Relaxed structures from a DFT study of an adatom of Sn on free-standing monolayer InSe

They can include metastable forms and reference structures, such as a clean host or a free molecule. Learned potentials proposed many of the starting structures, and made any amorphous part.

A slab (In72Se72Sn, charge +1, net moment 1 μB), relaxed in r2SCAN+rVV10:
145
Lattice="24.0428 0 0 -12.0214 20.8217 0 0 0 21" pbc="T T F"
Se -9.971 19.636 6.845
Se 4.004 2.319 6.935
Se 8.004 2.317 6.941
Se 12.003 2.316 6.935
Se 15.999 2.315 6.92
Se 19.994 2.336 6.871
Se -0.015 2.355 6.878
Se -2.016 5.812 6.915
Se 10.004 5.789 6.945
Se 14.007 5.792 6.934
Se 18.014 5.806 6.92
Se -4.015 9.266 6.936
Se -0.003 9.259 6.946
Se 12.008 9.26 6.945
Se 16.016 9.266 6.936
Se -6.014 12.726 6.937
Se -2.005 12.725 6.942
Se 14.015 12.729 6.941
Se -8.006 16.184 6.924
Se -4.003 16.19 6.933
Se -0.003 16.192 6.942
Se 3.999 16.191 6.946
Se 12.013 16.191 6.935
Se -5.999 19.66 6.924
Se -2.008 19.664 6.937
Se 1.987 19.663 6.936
Se 5.978 19.659 6.915
Se 9.972 19.654 6.878
Se 2.001 5.791 6.956
Se 6.002 5.789 6.953
Se 4.001 9.255 6.957
Se 8.003 9.258 6.956
Se 2.001 12.724 6.951
Se 6.005 12.725 6.957
Se 10.007 12.726 6.953
Se 8.004 16.19 6.956
In -12.003 20.809 8.003
In 19.996 0.028 8.135
In 21.994 3.487 8.135
In 8.017 0.001 8.212
In 12.01 0.004 8.215
In 16.003 0.007 8.203
In 1.992 3.468 8.181
In 6.013 3.477 8.22
In 10.008 3.476 8.218
In 14.001 3.479 8.207
In 17.993 3.491 8.179
In 4.009 6.949 8.234
In 8.009 6.945 8.229
In 12.008 6.946 8.219
In -0.014 6.951 8.213
In 16.007 6.953 8.207
In 20.015 6.956 8.203
In -2.012 10.416 8.219
In 1.997 10.415 8.23
In 6.004 10.412 8.235
In 10.009 10.409 8.229
In 14.013 10.413 8.218
In 18.021 10.415 8.215
In -4.009 13.879 8.215
In -0.005 13.882 8.222
In 3.998 13.881 8.23
In 8.006 13.872 8.234
In 12.015 13.873 8.22
In 16.027 13.874 8.212
In -10.007 17.344 8.178
In -6.003 17.345 8.202
In -2.005 17.351 8.215
In 1.993 17.353 8.219
In 5.993 17.355 8.213
In 10.013 17.36 8.181
In -8.004 20.813 8.178
In -11.919 20.76 10.766
In 19.932 0.076 10.917
In 21.92 3.519 10.917
In 8.019 0 10.997
In 12.011 0.004 11
In 15.999 0.01 10.99
In 2.107 3.503 10.977
In 6.031 3.476 11.007
In 10.014 3.475 11.004
In 14.001 3.48 10.992
In 17.983 3.496 10.968
In -0.014 6.942 10.996
In 8.011 6.945 11.016
In 12.009 6.945 11.005
In 4.012 6.95 11.021
In 16.006 6.952 10.992
In 20.01 6.957 10.99
In -2.011 10.412 11.004
In 1.995 10.413 11.015
In 6.004 10.412 11.022
In 10.01 10.408 11.016
In 14.016 10.408 11.004
In 18.021 10.414 11
In -4.008 13.878 11.001
In -0.005 13.882 11.008
In 3.999 13.884 11.015
In 8.006 13.869 11.021
In 12.025 13.858 11.007
In 16.029 13.874 10.997
In 10.039 17.243 10.976
In -9.995 17.337 10.966
In -6 17.343 10.987
In -2.003 17.35 11.001
In 1.997 17.353 11.004
In 6.001 17.359 10.996
In -7.992 20.806 10.966
Se -0.062 2.262 12.112
Se 10.03 19.74 12.112
Se -10.037 19.674 12.23
Se 4.019 2.286 12.28
Se 8.014 2.308 12.284
Se 12.013 2.316 12.279
Se 16.012 2.323 12.264
Se 20 2.332 12.266
Se -2.024 5.771 12.261
Se 1.987 5.77 12.285
Se 6.005 5.779 12.294
Se 10.011 5.784 12.287
Se 14.015 5.787 12.276
Se 18.014 5.79 12.264
Se -0.01 9.242 12.283
Se -4.017 9.255 12.278
Se 3.996 9.255 12.299
Se 8.007 9.256 12.296
Se 12.016 9.256 12.287
Se 16.02 9.257 12.279
Se -6.014 12.726 12.279
Se -2.008 12.722 12.283
Se 1.997 12.726 12.29
Se 6.003 12.73 12.299
Se 10.017 12.728 12.294
Se 14.027 12.724 12.284
Se -8.014 16.198 12.265
Se -4.008 16.193 12.276
Se -0.002 16.196 12.283
Se 4.01 16.206 12.283
Se 8.016 16.212 12.284
Se 12.049 16.195 12.279
Se -6.016 19.659 12.265
Se -2.008 19.663 12.279
Se 1.996 19.669 12.278
Se 6.01 19.685 12.261
Sn 22.983 0.611 14.155

A slab (In72Se72Sn, charge +2), relaxed in HSE06:
145
Lattice="24.2335 0 0 -12.1167 20.9868 0 0 0 21" pbc="T T F"
Se 0.001 2.441 7
Se -10.002 19.767 7.004
Se 10.004 19.766 6.998
Se 4.068 2.348 7.129
Se 20.167 2.348 7.129
Se 12.118 16.29 7.129
Se 8.092 2.333 7.178
Se 12.118 2.33 7.186
Se 16.144 2.333 7.178
Se 6.067 5.841 7.178
Se 10.101 5.831 7.183
Se 14.135 5.831 7.183
Se 18.169 5.841 7.178
Se -2.028 5.859 7.167
Se 2.03 5.859 7.166
Se -4.039 9.334 7.187
Se 0.001 9.34 7.179
Se 4.042 9.334 7.187
Se 8.077 9.329 7.185
Se 12.118 9.324 7.183
Se 16.159 9.329 7.186
Se -6.052 12.821 7.187
Se -2.017 12.826 7.188
Se 2.019 12.826 7.188
Se 6.054 12.821 7.187
Se 10.093 12.813 7.177
Se 14.143 12.813 7.178
Se -8.056 16.3 7.168
Se -4.028 16.317 7.18
Se 0.001 16.322 7.188
Se 4.029 16.317 7.179
Se 8.058 16.3 7.166
Se -6.028 19.815 7.168
Se -2.012 19.819 7.188
Se 2.014 19.819 7.187
Se 6.029 19.814 7.166
In -0.001 0.001 7.903
In 4.061 0.009 8.334
In 20.176 0.007 8.33
In 2.038 3.512 8.331
In 22.199 3.512 8.33
In 10.095 17.468 8.33
In 14.141 17.466 8.332
In 8.104 0.008 8.438
In 12.118 0.004 8.446
In 16.131 0.008 8.437
In 6.092 3.517 8.418
In 10.111 3.506 8.44
In 14.125 3.506 8.44
In 18.144 3.517 8.419
In 0.002 7.019 8.42
In 4.06 7.014 8.437
In 8.093 7.002 8.44
In 12.118 6.996 8.442
In 16.143 7.002 8.44
In 20.176 7.013 8.437
In -2.02 10.5 8.443
In 2.022 10.5 8.443
In 6.063 10.492 8.446
In 10.1 10.478 8.439
In 14.136 10.478 8.44
In 18.173 10.492 8.446
In -4.033 13.987 8.443
In 0.001 13.991 8.445
In 4.034 13.987 8.443
In 8.073 13.965 8.436
In 12.118 13.954 8.418
In 16.162 13.965 8.438
In -6.037 17.478 8.421
In -2.012 17.487 8.443
In 2.014 17.487 8.443
In 6.039 17.477 8.419
In 24.23 0.002 10.668
In 4.148 0.09 11.144
In 20.087 0.089 11.14
In 2.151 3.547 11.141
In 22.083 3.548 11.141
In 14.114 17.349 11.142
In 10.12 17.351 11.14
In 8.102 0.009 11.239
In 12.118 0.003 11.248
In 16.133 0.009 11.238
In 6.125 3.536 11.222
In 10.115 3.507 11.242
In 14.121 3.507 11.242
In 18.112 3.535 11.223
In 0.001 7.004 11.216
In 4.06 7.012 11.238
In 8.096 7.006 11.241
In 12.118 6.995 11.243
In 16.141 7.005 11.242
In 20.176 7.011 11.239
In -6.06 10.492 11.248
In -2.018 10.496 11.243
In 2.019 10.496 11.243
In 6.062 10.492 11.247
In 10.098 10.474 11.241
In 14.138 10.474 11.241
In 12.118 13.915 11.222
In -4.035 13.991 11.244
In 0.001 13.991 11.245
In 4.037 13.991 11.243
In 8.075 13.966 11.238
In 16.161 13.966 11.239
In -6.051 17.485 11.217
In -2.017 17.487 11.244
In 2.018 17.487 11.243
In 6.051 17.484 11.215
Se 0.001 2.195 12.25
Se -10.217 19.89 12.247
Se 10.216 19.889 12.25
Se 4.067 2.349 12.474
Se 8.088 2.335 12.499
Se 12.118 2.331 12.506
Se 16.148 2.334 12.5
Se 20.171 2.346 12.474
Se -2.012 5.797 12.468
Se 2.014 5.797 12.468
Se 6.066 5.836 12.499
Se 10.101 5.831 12.502
Se 14.136 5.831 12.503
Se 18.17 5.835 12.5
Se -4.034 9.324 12.504
Se 0.001 9.31 12.494
Se 4.037 9.324 12.503
Se 8.079 9.328 12.505
Se 12.118 9.325 12.502
Se 16.157 9.328 12.506
Se -6.059 12.83 12.504
Se -2.02 12.825 12.501
Se 2.022 12.825 12.501
Se 6.061 12.83 12.503
Se 10.096 12.816 12.498
Se 14.139 12.816 12.499
Se -8.102 16.345 12.469
Se -4.054 16.332 12.495
Se 0.001 16.325 12.502
Se 4.055 16.332 12.494
Se 8.103 16.344 12.467
Se 12.116 16.292 12.473
Se -6.089 19.832 12.47
Se -2.023 19.82 12.504
Se 2.025 19.819 12.503
Se 6.09 19.831 12.467
Sn 0.003 -0.001 14.002

A slab (In72Se72Sn, charge +2), relaxed in HSE06:
145
Lattice="24.2335 0 0 -12.1167 20.9868 0 0 0 21" pbc="T T F"
Se 0.028 2.347 7.037
Se 20.168 2.347 7.036
Se 10.098 19.79 7.036
Se -2.019 5.9 7.069
Se -10.036 19.786 7.069
Se 5.999 19.786 7.07
Se 4.06 2.334 7.163
Se 8.083 2.334 7.173
Se 12.113 2.334 7.173
Se 16.136 2.334 7.164
Se 2.032 5.846 7.164
Se 6.066 5.834 7.175
Se 10.098 5.831 7.179
Se 14.129 5.834 7.174
Se 18.163 5.846 7.163
Se -4.043 9.347 7.155
Se 0.006 9.346 7.155
Se 4.044 9.33 7.173
Se 8.08 9.326 7.18
Se 12.115 9.326 7.179
Se 16.152 9.33 7.172
Se -6.058 12.825 7.166
Se -2.018 12.831 7.161
Se 2.021 12.825 7.167
Se 6.059 12.82 7.173
Se 10.098 12.817 7.175
Se 14.137 12.82 7.172
Se -8.063 16.309 7.155
Se -4.033 16.32 7.161
Se -0.004 16.32 7.161
Se 4.026 16.309 7.156
Se 8.07 16.304 7.164
Se 12.126 16.304 7.163
Se -6.038 19.816 7.155
Se -2.018 19.821 7.167
Se 2.002 19.816 7.156
In -2.019 3.538 8.187
In -12.081 20.966 8.187
In 8.044 20.967 8.188
In 2.023 3.499 8.335
In 18.173 3.5 8.335
In 10.098 17.486 8.335
In 8.09 0.001 8.424
In 12.107 0.001 8.424
In 6.084 3.511 8.428
In 10.098 3.503 8.433
In 14.112 3.511 8.428
In -4.039 7.022 8.384
In 0.001 7.022 8.385
In 4.064 7.011 8.428
In 8.086 7 8.437
In 12.109 7 8.436
In 16.132 7.011 8.428
In -6.064 10.502 8.423
In -2.019 10.508 8.413
In 2.027 10.502 8.424
In 6.064 10.49 8.433
In 10.098 10.484 8.436
In 14.132 10.49 8.432
In -8.073 13.981 8.423
In -4.037 13.992 8.42
In 0 13.992 8.421
In 4.036 13.981 8.424
In 8.077 13.963 8.428
In 12.119 13.962 8.428
In -10.073 17.475 8.384
In -6.045 17.481 8.412
In -2.018 17.487 8.421
In 2.008 17.482 8.413
In 6.036 17.476 8.386
In -8.054 20.973 8.384
In 4.017 20.974 8.385
In -2.021 3.627 10.969
In -12.004 20.92 10.969
In 7.969 20.924 10.97
In 8.088 -0.001 11.223
In 12.109 -0.001 11.224
In 6.099 3.513 11.23
In 10.098 3.503 11.234
In 14.096 3.513 11.23
In 2.182 3.591 11.152
In 18.014 3.592 11.152
In -4.049 7.023 11.186
In 0.01 7.022 11.186
In 4.072 7.023 11.231
In 8.087 7.001 11.238
In 12.108 7.001 11.238
In 16.123 7.023 11.23
In -6.062 10.501 11.223
In -2.019 10.504 11.212
In 2.024 10.501 11.224
In 6.064 10.491 11.235
In 10.098 10.482 11.238
In 14.132 10.49 11.234
In 8.072 13.949 11.231
In 12.124 13.948 11.23
In -8.072 13.983 11.223
In -4.036 13.992 11.221
In -0.001 13.992 11.221
In 4.035 13.984 11.224
In 10.098 17.302 11.152
In -10.078 17.466 11.185
In -6.048 17.483 11.212
In -2.018 17.487 11.221
In 2.012 17.484 11.213
In 6.042 17.469 11.187
In -8.048 20.982 11.185
In 4.013 20.982 11.187
Se -0.079 2.285 12.293
Se 20.272 2.288 12.294
Se 10.099 19.911 12.294
Se -2.019 5.799 12.419
Se -10.121 19.834 12.418
Se 6.088 19.838 12.42
Se 4.042 2.323 12.469
Se 8.082 2.325 12.493
Se 12.114 2.326 12.494
Se 16.153 2.324 12.469
Se 2.014 5.836 12.469
Se 6.061 5.831 12.496
Se 10.098 5.828 12.497
Se 14.134 5.831 12.496
Se 18.181 5.838 12.469
Se -4.035 9.319 12.468
Se -0.003 9.318 12.469
Se 4.036 9.333 12.493
Se 8.077 9.328 12.497
Se 12.119 9.328 12.497
Se 16.16 9.334 12.493
Se -6.055 12.827 12.482
Se -2.019 12.823 12.478
Se 2.018 12.827 12.483
Se 6.052 12.825 12.494
Se 10.098 12.822 12.496
Se 14.144 12.825 12.493
Se -8.083 16.33 12.468
Se -4.04 16.324 12.477
Se 0.003 16.325 12.478
Se 4.046 16.331 12.469
Se 8.07 16.324 12.47
Se 12.127 16.324 12.469
Se -6.067 19.822 12.468
Se -2.018 19.818 12.483
Se 2.031 19.823 12.469
Sn 22.217 1.166 13.964

A slab (In72Se72Sn, charge +1, net moment 1 μB), relaxed in HSE06:
145
Lattice="24.2335 0 0 -12.1167 20.9868 0 0 0 21" pbc="T T F"
Se -10.045 19.791 6.845
Se 4.043 2.337 6.935
Se 8.075 2.334 6.938
Se 12.106 2.332 6.932
Se 16.135 2.333 6.919
Se -0.006 2.37 6.882
Se 20.163 2.35 6.873
Se 10.091 5.833 6.942
Se 14.126 5.836 6.93
Se 18.164 5.848 6.919
Se -2.024 5.854 6.915
Se -4.039 9.337 6.933
Se 0.005 9.33 6.944
Se 12.11 9.332 6.942
Se 16.151 9.337 6.932
Se -6.054 12.824 6.933
Se -2.012 12.823 6.939
Se 2.025 12.822 6.949
Se 14.134 12.827 6.938
Se -8.063 16.311 6.921
Se -4.027 16.317 6.93
Se 0.006 16.319 6.939
Se 4.04 16.318 6.944
Se 12.115 16.318 6.935
Se -6.04 19.815 6.921
Se -2.016 19.818 6.933
Se 2.012 19.817 6.933
Se 6.035 19.813 6.915
Se 10.061 19.808 6.881
Se 2.024 5.833 6.957
Se 6.057 5.833 6.951
Se 4.041 9.326 6.956
Se 8.075 9.33 6.953
Se 6.061 12.825 6.956
Se 10.094 12.825 6.951
Se 8.078 16.318 6.957
In -12.09 20.972 7.983
In 20.163 0.024 8.116
In 22.177 3.513 8.116
In 8.089 0 8.187
In 12.113 0.002 8.189
In 16.137 0.006 8.179
In 2.017 3.493 8.163
In 6.069 3.503 8.196
In 10.095 3.502 8.192
In 14.12 3.506 8.182
In 18.145 3.515 8.157
In -0.006 7.004 8.19
In 4.049 7.002 8.211
In 8.081 6.999 8.205
In 12.111 6.999 8.193
In 16.141 7.006 8.182
In 20.181 7.009 8.179
In -6.062 10.496 8.189
In -2.02 10.496 8.194
In 2.021 10.495 8.206
In 6.06 10.493 8.211
In 10.096 10.49 8.205
In 14.132 10.493 8.192
In -8.072 13.982 8.186
In -4.033 13.987 8.189
In 0.003 13.99 8.197
In 4.039 13.989 8.206
In 8.078 13.98 8.211
In 12.118 13.98 8.196
In -10.079 17.479 8.154
In -6.044 17.481 8.177
In -2.013 17.486 8.189
In 2.017 17.488 8.194
In 6.049 17.49 8.19
In 10.101 17.495 8.163
In -8.059 20.977 8.154
In -12.008 20.924 10.759
In 20.101 0.074 10.912
In 22.103 3.543 10.912
In 8.091 -0.002 10.986
In 12.114 0.003 10.989
In 16.133 0.009 10.98
In 2.127 3.526 10.976
In 6.087 3.502 10.997
In 10.101 3.501 10.993
In 14.119 3.507 10.982
In 18.13 3.524 10.959
In -0.006 6.995 10.988
In 4.052 7.003 11.012
In 8.083 6.998 11.005
In 12.112 6.999 10.994
In 16.139 7.006 10.982
In 20.176 7.011 10.98
In -2.019 10.493 10.993
In 2.02 10.493 11.005
In 6.061 10.493 11.011
In 10.098 10.488 11.005
In 14.135 10.489 10.993
In 18.172 10.495 10.989
In -8.069 13.981 10.986
In -4.032 13.986 10.989
In 0.003 13.99 10.997
In 4.039 13.992 11.005
In 8.078 13.976 11.012
In 12.128 13.964 10.997
In 10.127 17.382 10.975
In -10.067 17.47 10.956
In -6.04 17.479 10.976
In -2.011 17.486 10.989
In 2.021 17.489 10.994
In 6.056 17.495 10.988
In -8.046 20.97 10.956
Se -0.061 2.271 12.093
Se 10.12 19.904 12.094
Se 4.061 2.303 12.25
Se 12.115 2.332 12.247
Se 16.144 2.34 12.232
Se 20.162 2.351 12.235
Se -2.033 5.816 12.23
Se 14.133 5.832 12.244
Se 18.163 5.836 12.232
Se -4.041 9.327 12.246
Se 16.155 9.329 12.247
Se -6.054 12.824 12.246
Se -2.016 12.821 12.25
Se -8.069 16.323 12.233
Se -4.033 16.32 12.243
Se 0.006 16.323 12.25
Se 12.153 16.319 12.25
Se -10.105 19.826 12.196
Se -6.054 19.813 12.233
Se -2.016 19.818 12.246
Se 2.019 19.824 12.246
Se 6.064 19.84 12.23
Se 8.086 2.325 12.252
Se 2.012 5.815 12.256
Se 6.062 5.824 12.263
Se 10.099 5.828 12.254
Se -0.003 9.314 12.251
Se 4.037 9.326 12.267
Se 8.079 9.327 12.264
Se 12.119 9.328 12.254
Se 2.021 12.825 12.258
Se 6.059 12.828 12.267
Se 10.105 12.826 12.263
Se 14.147 12.822 12.252
Se 4.049 16.332 12.252
Se 8.087 16.337 12.256
Sn 23.184 0.607 14.155

A slab (In72Se72Sn, net moment 2 μB), relaxed in HSE06:
145
Lattice="24.2335 0 0 -12.1167 20.9868 0 0 0 21" pbc="T T F"
Se 20.157 2.305 6.737
Se -2.012 5.889 6.744
Se 8.076 2.333 6.806
Se 12.113 2.332 6.802
Se 16.144 2.331 6.796
Se -0.027 2.387 6.791
Se 4.026 2.363 6.812
Se 6.055 5.847 6.808
Se 10.095 5.835 6.809
Se 14.134 5.834 6.802
Se 18.177 5.835 6.795
Se -4.045 9.345 6.81
Se 0.003 9.339 6.819
Se 4.036 9.325 6.826
Se 8.077 9.334 6.818
Se 12.116 9.334 6.814
Se 16.154 9.335 6.81
Se -6.065 12.838 6.821
Se -2.023 12.833 6.818
Se 2.018 12.827 6.82
Se 6.056 12.824 6.823
Se 10.098 12.83 6.824
Se 14.134 12.832 6.829
Se -8.087 16.334 6.839
Se -4.045 16.327 6.824
Se -0.004 16.323 6.816
Se 4.034 16.318 6.814
Se 8.077 16.321 6.821
Se 12.116 16.326 6.831
Se -6.049 19.819 6.801
Se -2.02 19.821 6.812
Se 2.013 19.817 6.806
Se 6.045 19.809 6.802
Se 10.081 19.815 6.798
Se 2.015 5.817 6.857
Se -10.105 19.841 6.858
In 4.067 0.034 8.035
In 20.174 0.014 8.044
In 24.186 0.068 8.008
In 18.183 3.491 8.034
In 22.13 3.556 8.042
In -4.027 6.997 8.044
In 8.083 0.006 8.063
In 12.118 0.004 8.06
In 16.15 0.003 8.054
In 1.987 3.483 8.107
In 6.063 3.516 8.058
In 10.099 3.501 8.058
In 14.135 3.5 8.055
In -0.02 7.003 8.07
In 4.038 6.996 8.084
In 8.078 7 8.066
In 12.119 6.997 8.061
In 16.16 6.995 8.053
In -6.061 10.498 8.068
In -2.022 10.497 8.069
In 2.017 10.497 8.078
In 6.055 10.492 8.076
In 10.097 10.494 8.072
In 14.137 10.49 8.07
In -8.079 13.993 8.083
In -4.04 13.992 8.075
In -0.001 13.992 8.072
In 4.035 13.991 8.074
In 8.074 13.99 8.076
In 12.114 13.99 8.082
In -6.057 17.498 8.075
In -2.018 17.492 8.07
In 2.017 17.49 8.066
In 6.049 17.489 8.067
In 10.09 17.495 8.071
In 14.126 17.5 8.077
In 20.184 0.017 10.848
In 24.139 0.033 10.797
In 4.144 0.064 10.824
In 18.199 3.492 10.834
In -4.023 6.981 10.845
In 8.1 0.006 10.865
In 12.126 0.005 10.86
In 16.155 0.007 10.853
In -1.918 3.463 10.878
In 2 3.46 10.921
In 6.076 3.511 10.857
In 10.11 3.501 10.857
In 14.145 3.498 10.854
In -0.018 6.983 10.871
In 4.039 6.988 10.882
In 8.081 6.997 10.866
In 12.123 6.994 10.86
In 16.163 6.99 10.852
In -6.053 10.486 10.867
In -2.021 10.489 10.869
In 2.017 10.49 10.876
In 6.054 10.488 10.876
In 10.096 10.486 10.871
In 14.139 10.483 10.87
In -4.036 13.987 10.874
In 0 13.99 10.872
In 4.035 13.99 10.873
In 8.071 13.986 10.874
In 12.107 13.969 10.883
In 16.166 13.969 10.883
In 14.129 17.366 10.881
In -6.052 17.492 10.875
In -2.014 17.49 10.869
In 2.019 17.491 10.866
In 6.051 17.491 10.865
In 10.083 17.485 10.869
Se -10.081 19.845 11.972
Se 4.079 2.337 12.149
Se 8.093 2.337 12.112
Se 12.125 2.335 12.113
Se 16.165 2.337 12.1
Se 20.207 2.338 12.096
Se -2.027 5.826 12.126
Se 2.012 5.819 12.126
Se 6.069 5.831 12.128
Se 10.103 5.83 12.114
Se 14.143 5.829 12.109
Se 18.183 5.822 12.093
Se -4.039 9.32 12.113
Se -0.002 9.322 12.123
Se 4.036 9.324 12.132
Se 8.078 9.325 12.126
Se 12.117 9.323 12.122
Se 16.159 9.319 12.117
Se -6.051 12.817 12.134
Se -2.018 12.823 12.126
Se 2.018 12.825 12.129
Se 6.053 12.822 12.128
Se 10.088 12.816 12.133
Se 14.136 12.816 12.131
Se -8.06 16.306 12.15
Se -4.037 16.325 12.124
Se 0.002 16.324 12.123
Se 4.036 16.325 12.123
Se 8.07 16.321 12.124
Se -6.039 19.825 12.132
Se -2.008 19.823 12.12
Se 2.024 19.824 12.115
Se 6.058 19.826 12.108
Se 10.086 19.819 12.119
Se 12.091 16.305 12.153
Se 0.148 2.159 12.355
Sn 1.467 0.372 14.263

A slab (In72Se72Sn, charge -1, net moment 1 μB), relaxed in r2SCAN+rVV10:
145
Lattice="24.0428 0 0 -12.0214 20.8217 0 0 0 21" pbc="T T F"
Se 16.028 2.41 6.729
Se 1.917 19.608 6.689
Se 12.008 2.314 6.831
Se 9.996 5.788 6.837
Se 14.007 5.835 6.818
Se 12.012 9.278 6.831
Se 10.019 12.742 6.843
Se 12.038 16.19 6.842
Se -0.038 2.292 6.926
Se 3.971 2.303 6.913
Se 7.987 2.309 6.861
Se -2.023 5.747 6.93
Se 1.975 5.761 6.907
Se 5.981 5.773 6.875
Se 18.031 5.799 6.879
Se -0.008 9.237 6.909
Se 3.984 9.236 6.891
Se -3.999 9.256 6.891
Se 7.992 9.254 6.858
Se 16.034 9.28 6.858
Se -5.996 12.733 6.879
Se -1.988 12.725 6.898
Se 2.013 12.726 6.911
Se 5.974 12.711 6.86
Se 14.03 12.739 6.867
Se -8.01 16.203 6.892
Se -4 16.195 6.878
Se 0.016 16.183 6.89
Se -10.035 19.662 6.895
Se -6.024 19.669 6.891
Se -2.026 19.665 6.865
Se 19.989 2.259 6.956
Se 4.082 16.23 7.029
Se 7.929 16.226 6.972
Se 5.927 19.663 6.964
Se 9.964 19.667 7.013
In 15.825 0.091 8.075
In 10.012 3.467 8.109
In 14.039 3.492 8.061
In 7.999 6.936 8.127
In 12.003 6.96 8.102
In 16.015 6.955 8.121
In 5.994 10.411 8.147
In 10.006 10.425 8.111
In 14.016 10.417 8.124
In -8.008 13.882 8.149
In 7.989 13.86 8.129
In 12.016 13.892 8.138
In -1.988 17.356 8.145
In 2.007 17.41 8.143
In 0.038 20.799 8.088
In 8.014 0.002 8.153
In 21.98 3.42 8.208
In 1.96 3.45 8.193
In 5.995 3.461 8.156
In 17.979 3.466 8.162
In -0.025 6.92 8.188
In 3.983 6.924 8.165
In 20.018 6.94 8.173
In -6.008 10.417 8.152
In -2.004 10.414 8.175
In 1.995 10.408 8.177
In -3.995 13.888 8.161
In 0.012 13.889 8.182
In 4.017 13.883 8.203
In 10.019 17.294 8.151
In 14.012 17.347 8.161
In -5.998 17.353 8.159
In -8.033 20.804 8.177
In 12.008 20.802 8.21
In 6.019 17.466 8.401
In 7.913 20.782 8.351
In 16.245 0.138 10.839
In 14.01 3.521 10.846
In 8.071 0.001 10.935
In 6.002 3.457 10.94
In 10.016 3.463 10.891
In 3.985 6.921 10.949
In 8.002 6.927 10.911
In 12 6.962 10.884
In 15.999 6.98 10.907
In -6.005 10.423 10.937
In 5.999 10.397 10.932
In 10.017 10.402 10.893
In 14.014 10.422 10.909
In 8.009 13.82 10.902
In -7.999 13.882 10.932
In -3.983 13.897 10.946
In 12.021 13.884 10.929
In 10.053 17.253 10.916
In -5.975 17.355 10.942
In -1.955 17.369 10.93
In 2.086 17.42 10.933
In 0.148 20.814 10.881
In 19.12 0.059 11.045
In 21.946 3.376 10.991
In 1.962 3.453 10.98
In 17.961 3.548 10.963
In -0.035 6.91 10.972
In 20.025 6.952 10.956
In -1.996 10.427 10.959
In 1.994 10.404 10.963
In 0.035 13.909 10.965
In 4.034 13.875 10.983
In -10.006 17.34 10.951
In -11.946 20.82 10.994
In -7.99 20.805 10.963
In 6.131 17.448 11.252
Se 9.886 19.701 11.887
Se 12.033 2.321 12.13
Se 3.999 2.305 12.225
Se 8.023 2.319 12.201
Se 15.935 2.429 12.206
Se -2.041 5.742 12.226
Se 1.988 5.773 12.243
Se 6.006 5.775 12.207
Se 10.015 5.778 12.169
Se 13.988 5.828 12.163
Se 17.99 5.868 12.225
Se -0.011 9.238 12.234
Se 4.003 9.233 12.22
Se 8.019 9.239 12.181
Se -4.005 9.276 12.226
Se 12.013 9.259 12.18
Se 16.015 9.288 12.195
Se -5.993 12.737 12.213
Se -1.982 12.746 12.228
Se 2.01 12.712 12.244
Se 6.027 12.681 12.239
Se 10.034 12.686 12.186
Se 14.032 12.728 12.194
Se -7.982 16.194 12.208
Se -3.965 16.212 12.215
Se 0.06 16.241 12.203
Se -5.96 19.668 12.218
Se -1.911 19.692 12.172
Se 2.198 19.744 12.16
Se -0.032 2.299 12.277
Se 19.903 2.325 12.271
Se 8.144 16.042 12.283
Se 4.014 16.179 12.257
Se 12.064 16.174 12.251
Se -9.968 19.634 12.272
Se 6.559 19.299 13.149
Sn 8.917 18.853 14.311
